First-principles data

## anatase TiO2 (I41/amd), F on O's site next to Mg on Ti's site, charge 0, spin 1/2, about C2v symmetry, nucleus: F with 1 Mg at 2.08 Å and 2 Ti at 2.08 Å, part of the defect, 4.25 Å from the atom with the most spin
DD-PBE0 on HSE06 geometries results
remark: this charge is never the stable one
isotropic ¹⁹F hyperfine coupling a: -0.08 MHz
axial ¹⁹F hyperfine coupling b (A∥ = a + 2b): 0.79 MHz
net spin on the atom (in its Voronoi cell): 0.000 electrons

## m-HfO2, defect pair of substitutional fluorine on the oxygen site and substitutional strontium on the hafnium site, charge 0, spin 1/2, on the O site with 3 Hf at a mean 2.08 Å, about C1 symmetry, nucleus: F with 2 Hf at 2.07 to 2.20 Å and 1 Sr at 2.30 Å, part of the defect, 3.09 Å from the atom with the most spin
DD-PBE0 on HSE06 geometries results
remark: this charge is never the stable one
isotropic ¹⁹F hyperfine coupling a: -0.67 MHz
axial ¹⁹F hyperfine coupling b (A∥ = a + 2b): 1.79 MHz
net spin on the atom (in its Voronoi cell): 0.000 electrons

## theta-Al2O3 (C2/m), F on O's site next to Ga on Al's site, charge 0, spin 1/2, on the Al site with 4 O at a mean 1.77 Å and the O site with 3 Al at a mean 1.83 Å, about Cs symmetry, nucleus: F with 2 Al at 1.85 Å, part of the defect, 2.21 Å from the atom with the most spin
PBEsol on HSE06 geometries results
remark: this charge is never the stable one; in a test radical the isotropic part was over 25% off the all-electron value
isotropic ¹⁹F hyperfine coupling a: 1361 MHz
axial ¹⁹F hyperfine coupling b (A∥ = a + 2b): 102 MHz

## monoclinic ZrO2 (P21/c), F on O's site next to Sc on Zr's site, charge +1, spin 1/2, on the O site with 3 Zr at a mean 2.09 Å, about C1 symmetry, nucleus: F with 2 Zr at 2.18 to 2.29 Å and 1 Sc at 2.19 Å, part of the defect, 2.79 Å from the atom with the most spin
PBEsol on HSE06 geometries results
remark: in a test radical the isotropic part was over 25% off the all-electron value
isotropic ¹⁹F hyperfine coupling a: 4.09 MHz
axial ¹⁹F hyperfine coupling b (A∥ = a + 2b): 13.6 MHz

## rock-salt MgO, defect pair of substitutional boron on the magnesium site and substitutional fluorine on the oxygen site, charge -1, spin 1/2, about Cs symmetry, nucleus: F with 4 Mg at 1.88 to 2.18 Å, part of the defect, 2.55 Å from the atom with the most spin
HSE results
remark: in a test radical the isotropic part was over 25% off the all-electron value
isotropic ¹⁹F hyperfine coupling a: 56.8 MHz
axial ¹⁹F hyperfine coupling b (A∥ = a + 2b): 16.5 MHz

## 4H-SiC (P63mc), F on C's site next to Sc on Si's site, 4H polytype, charge -1, spin 1/2, on the hexagonal site of Si and the quasi-cubic site of C, about Cs symmetry, nucleus: F with 1 Si at 1.61 Å and 1 Sc at 2.02 Å, part of the defect, 2.02 Å from the atom with the most spin
HSE results
remark: in a test radical the isotropic part was over 25% off the all-electron value
isotropic ¹⁹F hyperfine coupling a: 49.0 MHz
axial ¹⁹F hyperfine coupling b (A∥ = a + 2b): 52.9 MHz

## α-quartz SiO2 (P3221), defect pair of substitutional sulfur on the oxygen site and the fluorine interstitial, charge 0, spin 1/2, about C1 symmetry, nucleus: F with 1 Si at 1.60 Å, part of the defect, 4.23 Å from the atom with the most spin
PBEsol on HSE06 geometries results
remark: in a test radical the isotropic part was over 25% off the all-electron value
isotropic ¹⁹F hyperfine coupling a: 2.32 MHz
axial ¹⁹F hyperfine coupling b (A∥ = a + 2b): 3.89 MHz

## ZrHfO4 (Pc), defect pair of substitutional fluorine on the oxygen site and substitutional tungsten on the hafnium site, polar orthorhombic phase, Hf and Zr in alternate (001) planes, charge -1, spin 1, on the O site with 2 Hf and 1 Zr at a mean 2.11 Å, about C1 symmetry, nucleus: F with 1 Zr at 2.29 Å, 1 Hf at 2.30 Å, 1 W at 2.32 Å and 2 O at 2.52 to 2.58 Å, part of the defect, 2.32 Å from the atom with the most spin
r2SCAN on HSE06 geometries results
remark: in a test radical the isotropic part was over 25% off the all-electron value
isotropic ¹⁹F hyperfine coupling a: 53.1 MHz
axial ¹⁹F hyperfine coupling b (A∥ = a + 2b): 7.26 MHz